Simulation summary

ordered NaIn$_{0.5}$Ga$_{0.5}$S$_2$ (Amm2) by GGA-PBEsol (remark: without LO-TO splitting) → ω$_{max}$(Γ) 339 1/cm
Cu$_2$Pb$_2$PBi$_3$ (C2) by PET-MAD-S 1.6 (machine-learned potential) (remark: without LO-TO splitting) → ω$_{max}$(Γ) 373 1/cm
PbSn$_2$MgTe$_4$ (Pmm2) by PET-OMAD-S (machine-learned potential) (remark: without LO-TO splitting) → ω$_{max}$(Γ) 167 1/cm
H8Mn3P2O12 (P21/c) by r²SCAN (remark: not the ground state; without LO-TO splitting) → ω$_{max}$(Γ) 3367 1/cm
Mn3FeCo2 (P4/mmm) by MEAM (force field) (remark: without LO-TO splitting) → ω$_{max}$(Γ) 250 1/cm
AgW$_3$ (Fm$\bar{3}$m), lattice parameters set to FeW$_3$ values by GGA-PBEsol (remark: without LO-TO splitting) → ω$_{max}$(Γ) 204 1/cm
Tl4SnSe8 (R3m) by PET-MAD-S 1.6 (machine-learned potential) (remark: without LO-TO splitting) → ω$_{max}$(Γ) 195 1/cm
CdRuNi$_2$C (P4/mmm) by HSE06 (remark: without LO-TO splitting) → ω$_{max}$(Γ) 507 1/cm
Pd$_2$Ni$_{12}$CuAg (Cmmm) by SevenNet-0 (machine-learned potential) (remark: without LO-TO splitting) → ω$_{max}$(Γ) 266 1/cm
Hf$_4$Ru$_3$Zn (P4/mmm) by GGA-PBEsol (remark: without LO-TO splitting) → ω$_{max}$(Γ) 206 1/cm
LuIn$_2$BiTe$_4$ (P2/m) by vdW-DF-cx (remark: without LO-TO splitting) → ω$_{max}$(Γ) 126 1/cm
In3Al3N5Sb (P3m1) by PET-MAD-S 1.6 (machine-learned potential) (remark: without LO-TO splitting) → ω$_{max}$(Γ) 769 1/cm
TaCoCu$_4$ (F$\bar{4}$3m) by MACE-MPA-0 (machine-learned potential) (remark: without LO-TO splitting) → ω$_{max}$(Γ) 345 1/cm
HfPd$_2$In (P4/mmm), under biaxial strain of -0.8% in the (001) plane by MACE-MPA-0 (machine-learned potential) (remark: without LO-TO splitting) → ω$_{max}$(Γ) 145 1/cm
Ni$_4$AgGa (Cmmm) by GGA-PBEsol (remark: without LO-TO splitting) → ω$_{max}$(Γ) 260 1/cm
LaY2Co4Pb2 (C2/m) by SevenNet-l3i5 (machine-learned potential) (remark: without LO-TO splitting) → ω$_{max}$(Γ) 299 1/cm
GaAlP2 (P3m1) by GGA-PBEsol (remark: without LO-TO splitting) → ω$_{max}$(Γ) 436 1/cm
Rh$_5$Ge (C2/m) by PET-MAD-S 1.6 (machine-learned potential) (remark: without LO-TO splitting) → ω$_{max}$(Γ) 237 1/cm
TaNi$_4$Al$_3$ (P4/mmm) by PET-OMat-S (machine-learned potential) (remark: without LO-TO splitting) → ω$_{max}$(Γ) 328 1/cm
VCr$_7$ (P4/mmm) by PET-OMat-S (machine-learned potential) (remark: without LO-TO splitting) → ω$_{max}$(Γ) 342 1/cm
Hf$_8$Si (I4/mmm) by MACE-MPA-0 (machine-learned potential) (remark: without LO-TO splitting) → ω$_{max}$(Γ) 206 1/cm
H8NC3Cl (P21/c) by r²SCAN (remark: without LO-TO splitting) → ω$_{max}$(Γ) 3131 1/cm
GdC$_2$ (C2/m) by HSE06 (remark: without LO-TO splitting) → ω$_{max}$(Γ) 1797 1/cm
C16H24Br4CuN2 (C2) by rVV10 (remark: without LO-TO splitting) → ω$_{max}$(Γ) 3191 1/cm